Simulation summary

Calculations on In4NAs2Sb [I-42m] (under 0.5 GPa pressure) with HSE06 hybrid DFT yield a calculated energy band gap of 0.0 eV.
Calculations on ordered In0.2Ga0.8P0.2As0.8 [R3m] (under 1 GPa pressure) with r²SCAN+D4 yield a calculated energy band gap of 0.7 eV.